Computed values

Compound & Symmetry & Case & Theory & Lattice parameter a [angstrom] & b-axis lattice constant [angstrom] & c-axis length [angstrom] & Crystallographic density D$_x$ [g/cm^3] & Average nearest-neighbor distance [angstrom] & Shortest Ge–neighbor distance in the first coordination shell [angstrom] \\
\hline
TiGeSi$_2$O$_8$ & No. 71 & ε$_{biax}$ = +1.6% in the (001) plane & r2SCAN meta-GGA & 5.672 & 6.217 & 6.173 & 4.648 & 1.833 & 1.891 \\